## Al3Sc2La, (110)-cut slab, about 12 Å thick (on the ordered crystal's own axes)
PBEsol results
work function: 3.48 eV

## TaHfS2TeSe, freestanding sheet
PBEsol results
work function: 4.83 eV

## PtFe2Mn (100) surface (space group I4/mmm, No. 139), 7.2 Å film
HSE06 results
remark: not the ground state
work function: 4.01 eV

## Sr5AgZn4 (space group P4/mmm), (110) surface, 10.7 Å film
PBEsol results
work function: 2.70 eV

## Zr2AuAl2 (space group P4/mbm), (100) surface, 9.8 Å film
r2SCAN results
work function: 3.80 eV

## Sn2GaLa6 (10-10) surface (space group P-62m, No. 189), 14.1 Å film
AM05 results
work function: 1.61 eV

## Ga5Ti2 (100) surface (space group P4/mbm, No. 127), 18.1 Å film
r²SCAN+SOC results
work function: 3.92 eV

## MoTaS2Se2, point defect I_S (next to 2 Mo and 1 Ta) in a sheet, 1 in 12
HSE06 results
remark: doubtful
work function: 5.63 eV

## Ni2V3 (110) surface (space group I4/mmm, No. 139), 3.5 Å film
PBEsol results
work function: 4.28 eV

## Ru3Ta, (0001)-cut slab, about 9 Å thick
BLYP results
work function: 3.97 eV

## CrV3 (110) surface (space group P4/mmm, No. 123), 4.1 Å film
r2SCAN results
work function: 4.70 eV

## Au4VSc (110) surface (space group P4/mmm, No. 123), 9.7 Å film
HSE06 results
work function: 4.22 eV